At the DFT (r2SCAN) level, LaRuGa4 (space group Pmma) shows an absorption cross section per unit volume of a small sphere in water from 400 to 700 nm of 13 μm²/μm³ and an absorption cross section per unit volume of a small sphere in water from 700 to 1350 nm of 4.4 μm²/μm³. At the r²SCAN + SOC level, AlV2Te4 (space group Fd-3m) shows a magnetization due to electron spin of 0.31 T. At the DFT (r2SCAN) level, Y2Pt4InAl (space group P-3m1) shows a mean Bader effective charge Q_B of Y of 1.82 e, a mean Bader effective charge Q_B of Pt of -1.52 e, a mean Bader effective charge Q_B of In of 0.66 e and a mean Bader effective charge Q_B of Al of 1.78 e. At the hybrid DFT (HSE06) level, AgInZrSe3 (space group P21/m) shows a computed electronic band gap of 0.79 eV.